Computed values

Calculations on a (100) slab of CaPtAl (≈7 Å thick, Al → Sn substitution at the outermost Al sites) with DFT-HSE06 yield a vacuum work function of 4.0 eV. Calculations on the (001) surface plane of SnGe2 in I41/amd (H-terminated 18.0 Å slab) with PET-MAD-S 1.6 (machine-learned potential) yield an excess energy per unit surface area vs. the bulk and free H2 molecules of 0.598 J m-2. Calculations on the Hf_{Nb} defect in Mg2ScNbO6 in R3 (1 of 4 replaced) with TM yield a total magnetic moment per cell of 1 μB and a largest on-site spin moment of 0.141 μB. With EV93, we obtain for the V_{O}^{×} defect (4-fold site) in RbFeS2O8 in P-3 (calculated in a cell of 36 atoms) (remark: not the ground state) a total magnetic moment per cell of 15 μB and a largest on-site spin moment of 4.090 μB. With WC, we obtain for the Re_{Ir} defect in IrO2 in P42/mnm (1 of 8 replaced) (remark: doubtful: it includes the strain energy of another functional's geometry) a substitutional energy of -1.8 eV. With HISS, we obtain for the Pb_{In} defect (site 1 of 8) in ordered InP0.75Sb0.25 in P1 (1 of 16 replaced) a computed electronic gap between occupied and empty levels of 0.000 eV. Calculations on the V_{B}^{×} defect in cubic perovskite ScRh3B (35-atom supercell, referenced to the pure elements) with DFT-HSE06 (remark: doubtful: it includes the strain energy of another functional's geometry) yield a formation energy of 1.7 eV. With SCAN+rVV10, we obtain for the (001) surface plane of Sc2MoO6 in P42/mnm (9.3 Å thick layer) an electron affinity χ of 2.7 eV. With DFT-HSE06, we obtain for the Hf_{Nb} defect (8-fold site) in hexagonal Nb5Si3 (5% Hf-doped) a density of electronic states g(E) within roughly 0.4 eV on either side of the Fermi level of 0.542 states/eV per atom. Calculations on the (010) surface of Pb3Zn2S5 in C2/m (8.2 Å film) with DFT-r2SCAN yield an electron affinity χ of 3.4 eV. Calculations on ordered Ba0.5Sr0.5Co2P4 in P4/mmm with LAK yield a density of electronic states g(E) within roughly 0.4 eV on either side of the Fermi level of 0.532 states/eV per atom. Calculations on the (110) surface of Y2CuGa in Fm-3m (9.9 Å film) with r2SCAN+SOC yield a vacuum work function of 3.5 eV.